compound; case; method; remark; O 1s XPS binding energy shift (initial-state approximation) referenced to the mean of all O sites in the defect-free film [eV]
a-InGaZnO (In:Ga:Zn = 3:1:1); O atom (neighbours Zn at 1.99 Å (which has 4 O), In at 2.14 Å (6 O), In at 2.23 Å (6 O), In at 2.35 Å (6 O)), quenched sample no. 2, free of defects; r2SCAN; "not checked against measurements; a learned potential made the glass"; -0.41